DFT results

formula; symmetry; method; result
PSe; P21/c; r2SCAN+rVV10; "electron effective mass for density of states calculations 3.0 m₀; Nc at 300 K 1.3e+20 per cm³; ΔE to next CB 0.00 eV; mh* 3.9 m₀; DOS effective mass m*_DOS (holes) 8.8 m₀; NV (300 K) 6.5e+20 per cm³"
Np2AcTl3Te6; C2/m; r2SCAN+rVV10; "electron effective mass for density of states calculations 1.7 m₀; Nc at 300 K 5.6e+19 per cm³; energy difference from the first conduction band to the next with the same spin 0.00 eV; energy of the opposite-spin conduction band minimum above the CBM 0.37 eV; mh* 0.42 m₀; DOS effective mass m*_DOS (holes) 0.34 m₀"
Os2LiCsO8; C2/m; r²SCAN; "electron effective mass for density of states calculations 6.1 m₀; Nc at 300 K 3.8e+20 per cm³; energy difference from the first conduction band to the next with the same spin 0.07 eV; mh* 32 m₀; DOS effective mass m*_DOS (holes) 13 m₀; NV (300 K) 1.2e+21 per cm³"
CsMg(NH)(NH2); Pnma; r²SCAN; "electron effective mass for density of states calculations 0.38 m₀; Nc at 300 K 6e+18 per cm³; ΔE to next CB 0.93 eV; mh* 2.1 m₀; DOS effective mass m*_DOS (holes) 6.3 m₀; NV (300 K) 4e+20 per cm³"
WCa2SrO6; R3; r²SCAN; "electron effective mass for density of states calculations 22 m₀; Nc at 300 K 2.5e+21 per cm³; ΔE to next CB 0.02 eV; mh* 12 m₀; DOS effective mass m*_DOS (holes) 14 m₀; NV (300 K) 1.3e+21 per cm³"
NpCaBa2S6; P21/c; r2SCAN+rVV10; "electron effective mass for density of states calculations 5.9 m₀; Nc at 300 K 3.6e+20 per cm³; energy difference from the first conduction band to the next with the same spin 0.00 eV; mh* 7.9 m₀; DOS effective mass m*_DOS (holes) 11 m₀; NV (300 K) 9.1e+20 per cm³"
LaH3; Fm-3m; r²SCAN; "electron effective mass for density of states calculations 3.2 m₀; Nc at 300 K 1.4e+20 per cm³; ΔE to next CB 0.00 eV; mh* 0.24 m₀; DOS effective mass m*_DOS (holes) 0.23 m₀; NV (300 K) 2.8e+18 per cm³"
HfRbSe3; C2/m; r2SCAN+rVV10; "electron effective mass for density of states calculations 4.4 m₀; Nc at 300 K 2.3e+20 per cm³; ΔE to next CB 0.40 eV; mh* 0.63 m₀; DOS effective mass m*_DOS (holes) 1.5 m₀; NV (300 K) 4.4e+19 per cm³"
Rb2AcSbTe4; P2/m; r2SCAN+rVV10; "electron effective mass for density of states calculations 0.38 m₀; Nc at 300 K 5.8e+18 per cm³; ΔE to next CB 0.92 eV; mh* 1.3 m₀; DOS effective mass m*_DOS (holes) 4.2 m₀; NV (300 K) 2.1e+20 per cm³"
Li3Pm2TbSe6; C2/m; r²SCAN; "electron effective mass for density of states calculations 1.1 m₀; Nc at 300 K 3e+19 per cm³; ΔE to next CB 0.53 eV; mh* 0.75 m₀; DOS effective mass m*_DOS (holes) 1.7 m₀; NV (300 K) 5.6e+19 per cm³"
NpTl5S5; P-1; r2SCAN+rVV10; "electron effective mass for density of states calculations 2.8 m₀; Nc at 300 K 1.2e+20 per cm³; energy difference from the first conduction band to the next with the same spin 0.17 eV; mh* 1.4 m₀; DOS effective mass m*_DOS (holes) 2.7 m₀; NV (300 K) 1.1e+20 per cm³"
WNa6O6; R-3; r²SCAN; "electron effective mass for density of states calculations 2.4 m₀; Nc at 300 K 9.3e+19 per cm³; ΔE to next CB 0.59 eV; mh* 17 m₀; DOS effective mass m*_DOS (holes) 29 m₀; NV (300 K) 3.9e+21 per cm³"
FeZnRb2Cs4O5; Cm; r2SCAN+U; "electron effective mass for density of states calculations 0.45 m₀; Nc at 300 K 7.5e+18 per cm³; energy difference from the first conduction band to the next with the same spin 0.75 eV; mh* 41 m₀; DOS effective mass m*_DOS (holes) 15 m₀; NV (300 K) 1.5e+21 per cm³"
C17H10FN3O2; P-1; r2SCAN+rVV10; "electron effective mass for density of states calculations 8.0 m₀; Nc at 300 K 5.6e+20 per cm³; ΔE to next CB 0.05 eV; DOS effective mass m*_DOS (holes) 14 m₀; NV (300 K) 1.4e+21 per cm³; energy separation between the two highest valence bands 0.03 eV"
CsCdCrCl6; P312; r2SCAN+U+rVV10; "electron effective mass for density of states calculations 16 m₀; Nc at 300 K 1.5e+21 per cm³; energy difference from the first conduction band to the next with the same spin 0.00 eV; mh* 17 m₀; DOS effective mass m*_DOS (holes) 15 m₀; NV (300 K) 1.5e+21 per cm³"
CaSrCs2F6; P4/mmm; r²SCAN; "electron effective mass for density of states calculations 0.46 m₀; Nc at 300 K 7.9e+18 per cm³; ΔE to next CB 0.97 eV; mh* 1.6 m₀; DOS effective mass m*_DOS (holes) 15 m₀; NV (300 K) 1.4e+21 per cm³"